Computed values

ZnTe, migration of the Ag interstitial, charge state +1 | HSE06 hybrid DFT | barrier to long-range migration in three dimensions 0.26 eV
C, migration of the Li interstitial, diamond-cubic, charge state +1 | r2SCAN meta-GGA | E_mig for diffusion in three dimensions 1.90 eV
Al, Al-vacancy-assisted migration of Al-site Re | r2SCAN meta-GGA (remark: The lowest form has the vacancy as far from the guest as the definition allows, so they may repel, and be kept together only by the definition) | barrier to long-range migration in three dimensions 2.80 eV | peak energy of the highest guest-atom jump 2.80 eV | activation energy for diffusion 3.54 eV | monovacancy formation energy 0.79 eV | solute–vacancy binding energy E_b (E_b > 0 for attraction) 0.05 eV
BN, migration of the Cl interstitial, hexagonal, charge state -1 | r2SCAN meta-GGA (remark: this method missed its lab check) | energy barrier for diffusion within the (0 0 1) plane 0.24 eV
TaC in Fm-3m, No. 225, migration of the N interstitial, rock-salt | r2SCAN meta-GGA | barrier to long-range migration in three dimensions 1.05 eV
WSe2, migration of the Si interstitial, bulk 2H, charge state +2 | r2SCAN meta-GGA (remark: this method missed its lab check) | energy barrier for diffusion within the (0 0 1) plane 1.14 eV
GaSb, migration of the Ag interstitial, charge state +1 | HSE06 hybrid DFT | barrier to long-range migration in three dimensions 0.28 eV
AlN, migration of the Ag interstitial, charge state +1 | r2SCAN meta-GGA | migration energy barrier E_m parallel to the (0 0 1) plane 0.91 eV | upper-bound migration barrier for 3D percolation 1.78 eV
Ga2O3, O-vacancy-assisted migration of O-site S, β-phase, charge state 0 | RPA+ on HSE06's orbitals (remark: this method missed its lab check) | barrier height for migration in the [0 1 0] direction 3.56 eV
Sc2O3, migration of the H interstitial, bixbyite, charge state +1 | HSE06 hybrid DFT (remark: this method missed its lab check) | E_mig for diffusion in three dimensions 0.94 eV
Nd2CoPtO6 in P21/c, No. 14, Nd vacancy hopping, ion charge: 3, path: the easiest | r²SCAN+U on a learned potential's paths | migration barrier 2.83 eV
Al2O3, O-vacancy-assisted migration of O-site N, θ-phase, charge state -1 | r2SCAN meta-GGA (remark: At the highest saddle the closed shell isn't the lowest electronic state; this method missed its lab check) | barrier height for migration in the [0 1 0] direction 4.72 eV